Calculated properties

| Compound | Symmetry | Method | net magnetic moment μ [μB/atom] |
|---|---|---|---|
| tetragonal ordered Zr$_{0.2}$Ti$_{0.8}$Pd | #123 | r2SCAN | 0.0 |